When CsAgThS3 (Cmcm) is calculated with r2SCAN+rVV10, the Debye velocity vD is 2.15 km/s, the fastest elastic wave speed in any crystal direction is 4.48 km/s, the minimum sound velocity over all directions is 1.67 km/s, the polycrystalline specific acoustic impedance ρv_L is 19.0 MRayl and the κ_min (Cahill, 300 K) is 0.43 W/(m·K). When TiGe2O6 (P42/mnm) (temperature: 300) is calculated with r2SCAN+U, the phonon thermal conductivity κph in the direction where it is highest, from the Boltzmann equation with r2SCAN+U at 300 K is 22.96 W/(m·K), the average κL at 300 K without isotope scattering (r2SCAN+U, phonon BTE) is 20.18 W/(m·K), the relative weight of four-phonon processes in the scattering of heat-conducting phonons at 300 K (r2SCAN+U Boltzmann transport) is 3.5 %, the thermal-conductivity-weighted median phonon mean free path Λ50 at 300 K (Boltzmann transport, r2SCAN with Hubbard U) is 56.3 nm, the r2SCAN+U phonon thermal conductivity in the a direction at 300 K from Boltzmann transport theory is 17.85 W/(m·K) and the lattice thermal conductivity along the b axis at 300 K (BTE, r2SCAN+U) is 17.85 W/(m·K).